Formula  Space group  System  experimental value  Functional  Remark  Computed energy band gap [eV]
pyrite platinum pernitride  -  (001) plane strained biaxially by -0.8%  -  r2SCAN+D3(BJ)+SOC  -  1.8
RhSbS  Pmn2_1  +0.75% [100] uniaxial strain  -  r2SCAN meta-GGA  doubtful: the gap is so narrow that the bands may be crossed or inverted  0.1
Ba2TaSnO6  P4/mmm  -  -  SOGGA  -  0.0
YPt3  Pm-3m  at the lattice parameters of YSn3  -  rev-vdW-DF2  -  0.0
Ni7Ge  Fm-3m  -  -  rVV10  -  0.0
Sr2TeSeV4O16  C2/m  +0.5% uniaxial strain along [100]  -  GGA-PBEsol  -  1.6
InTaF6  R-3  -  -  DD-r2SCANH  -  6.6
Pd3TeSSe4  P3m1  -  -  r2SCAN+D3(BJ)  -  0.0
Y6WO12  R-3  pressurized to 8 GPa  -  HSE06 hybrid DFT  -  4.4
Sc2Mo2BC2  P1  -  -  HSE03  -  0.0
Nb2Mn2FeAl  Cmcm  -  -  GGA-PBEsol  -  0.0
C6Cl2N2S4  P2_1/c  pressurized to 2 GPa  -  DD-r2SCANH  -  1.4
ordered Sn0.5Si3.5C  Imm2  -  -  HSE06 hybrid DFT  -  0.0
SrLa2SnO6  R3  -  -  QSGW  -  6.3
Mn2NiGa3  P4/mmm  -  -  LAK  -  0.0
PbBi2ZrO6  R3  -  -  HSE06 hybrid DFT  -  3.3
FeTi2Si2  Immm  -  -  HSE06 hybrid DFT  -  0.0
Y4CoRhPd  P2/m  -  -  HSE06 hybrid DFT  -  0.0
Sn4Ge2Se3Te3  P2/m  at 1 GPa  -  GGA-PBEsol  -  0.0
FePd4Ni4  C2/m  (100) plane strained biaxially by -2%  -  HSE06 hybrid DFT  -  0.0
rock-salt strontium sulfide  Fm-3m  -  band gap = 4.1 eV (298 K)  HSE06 hybrid DFT  -  3.5
C3H7PO2  P-1  -  -  r2SCAN+D3(BJ)  -  4.5
Tl2SiS3  C2/m  at the lattice parameters of Cs2SiS3  unstrained Tl2SiS3 (P-1): band gap = 2.6 eV  GGA-PBEsol  -  2.4
cesium silver bismuth bromide double perovskite  -  pressurized to 1.5 GPa  Cs2AgBiBr6 (double perovskite, Fm-3m) at ambient pressure: band gap = 1.95 eV (single crystal, indirect)  PBE0@PBE  -  2.6